Simulation summary

orthorhombic AsGa3Sb2 (space group Pmm2), neutral As vacancy (V_As), 24 atoms per supercell, pure elements as reference by DFT (r2SCAN) (remark: doubtful: a label or description may not fit the structure that was computed) → formation enthalpy 3.18 eV